Simulation summary

Al2MgO4 (space group R3m, rhombohedral), -3.6% uniaxial strain along [11-20] / LAK / calculated band-gap energy: 5.86 eV
Mg5P4Sr (space group P-3m1, trigonal) / HSE / calculated band-gap energy: 1.88 eV